We ran r2SCAN meta-GGA on the (02-21) surface of Sr6MgSn(BO3)6 (R-3) and found that its surface energy is 1.0 J/m2. We ran r2SCAN meta-GGA on a (12-1) slab of triclinic ordered LaSe1.75S0.25 (P1) (remark: may be polar) and found that its surface energy is 0.6 J/m2. When the (107) surface of Ta3Nb2 (I4/mmm) is calculated with r2SCAN meta-GGA, the surface energy is 2.5 J/m2. When the (010) surface of iridarsenite (IrAs2) (P21/c) is calculated with r2SCAN meta-GGA, the surface energy is 1.5 J/m2. We ran r2SCAN meta-GGA on a (100) slab of magnesium aluminium oxide spinel and found that its surface energy is 1.6 J/m2. As measured, MgAl2O4 (spinel, Fd-3m) has a mean surface energy of 1.8 J/m² (surface enthalpy, derived indirectly, oxide melt solution calorimetry). When a (101) slab of tetragonal ordered Cd0.2Zn0.8Te (I-4m2) is calculated with r²SCAN+rVV10, the surface energy is 0.5 J/m2. We ran r2SCAN meta-GGA on a (105) slab of tetragonal Hf-Ta-Re compound HfTa4Re5 (P4/mmm) and found that its surface energy is 3.3 J/m2. When the (100) surface of Mn2Ga3 (P4/m) is calculated with r2SCAN meta-GGA, the surface energy is 1.1 J/m2. We ran r²SCAN+D4 on a (0001) slab of rhombohedral La4Rh2Br3 (lanthanum rhodium bromide) (R-3m) and found that its surface energy is 0.1 J/m2. When a (211) slab of tetragonal Hf4GaSi (hafnium gallium silicide) (P4/mcc) is calculated with r2SCAN meta-GGA, the surface energy is 2.1 J/m2. When the (211) surface of TiMo7 (P4/mmm) is calculated with r2SCAN meta-GGA, the surface energy is 3.3 J/m2. When a (121) slab of perovskite holmium orthochromite is calculated with r2SCAN meta-GGA, the surface energy is 1.8 J/m2.